Compound	Symmetry	Case	Functional	Remark	Result
IrCdBi	F-43m	-	Meep, on r²SCAN+rVV10	-	wire-grid polarisation extinction ratio for 248 nm light 26.2 dB; transmittance of the wire-grid polariser at a wavelength of 248 nm 45 %
(40-1)-oriented B-type dysprosium sesquioxide surface	-	-	r2SCAN	-	E_surf 1.23 J/m^2
MgIrIn	P42/mmc	-	r2SCAN	-	density 8.99 g/cc; ΔE vs. competing phases -53 meV atom⁻¹; atomization energy per atom 4.16 eV per atom; density of states at the Fermi level 0.30 per eV per atom
LaPd2B2C	I4/mmm	-	r2SCAN	-	average volume per atom 13.4 Å³ per atom
Zr3NbN4	R-3m	-	r2SCAN	-	average volume per atom 11.7 Å³ per atom
Sn2ThO6	Pca2_1	wavelength: 248, thickness: 2000, diameter: 80, bias: 5, gap: HSE06, bands: semilocal	HSE06, with r²SCAN's spin-orbit correction	-	calculated band gap energy Eg of the photodiode material 3.11 eV
double perovskite NbAlCa2O6	-	-	HSE06	-	E_form -3.10 eV per atom
InKP2	P2_1	-	ensemble Monte Carlo (on r²SCAN's valleys corrected by HSE06)	with couplings borrowed from higher states	drop in electron drift velocity from its peak to its value at twice the peak field 12 %; peak drift velocity vp of electrons 0.69 10⁷ cm/s; applied field needed to bring electrons to 90% of their highest drift velocity 100 kV/cm; μe along the field (Monte Carlo) 93 cm²/Vs; average electron energy at 100 kV/cm 0.086 eV; average electron transit velocity for the first 50 nm traveled in a 100 kV/cm field 0.61 10⁷ cm/s